Simulation summary

DD-PBE0 on HSE06 geometries run on monoclinic HfO₂, carbon-tungsten pair (C_{O}–W_{Hf}), charge -1, spin 1/2, on the O site with 4 Hf at a mean 2.20 Å, about C1 symmetry, nucleus: W with 1 C at 1.85 Å and 6 O at 2.00 to 2.71 Å, part of the defect and with the most spin (remark: transition-metal guests' couplings missed their lab check; much of the isotropic part may be the PAW potential's error; the PAW potential made test molecules' isotropic parts too large; the orbital term is left out, and may be large; the isotropic part lacks core polarization) finished: A_iso(¹⁸³W) = -233 MHz
HSE06 run on ordered Hf₀.₅Zr₀.₅O₂ in Pc, carbon-tungsten pair (C_{O}–W_{Hf}), polar orthorhombic phase, Hf and Zr in alternate (001) planes, charge -1, spin 1/2, on the O site with 1 Hf and 2 Zr at a mean 2.11 Å, about C1 symmetry, nucleus: W with 1 C at 1.79 Å and 5 O at 2.02 to 2.35 Å, part of the defect and with the most spin (remark: transition-metal guests' couplings missed their lab check; much of the isotropic part may be the PAW potential's error; the PAW potential made test molecules' isotropic parts too large; the orbital term is left out, and may be large; the isotropic part lacks core polarization; in a test radical the isotropic part was over 25% off the all-electron value) finished: A_iso(¹⁸³W) = -180 MHz
HSE06 run on Ga1 In1 O4 Zn1 in P2/m, tungsten dopant on a gallium site (W_{Ga}), Ga and Zn ordered in rows, charge +1, spin 1, about Cs symmetry, nucleus: W with 5 O at 1.88 to 2.14 Å, part of the defect and with the most spin (remark: transition-metal guests' couplings missed their lab check; much of the isotropic part may be the PAW potential's error; the PAW potential made test molecules' isotropic parts too large; the orbital term is left out, and may be large; the isotropic part lacks core polarization; in a test radical the isotropic part was over 25% off the all-electron value) finished: A_iso(¹⁸³W) = -158 MHz
PBEsol on HSE06 geometries run on wurtzite GaN in P63mc, W on Ga's site, charge +1, spin 1, about C3v symmetry, nucleus: W with 4 N at 1.98 to 2.03 Å, part of the defect and with the most spin (remark: transition-metal guests' couplings missed their lab check; much of the isotropic part may be the PAW potential's error; the PAW potential made test molecules' isotropic parts too large; the orbital term is left out, and may be large; the isotropic part lacks core polarization) finished: A_iso(¹⁸³W) = -76.7 MHz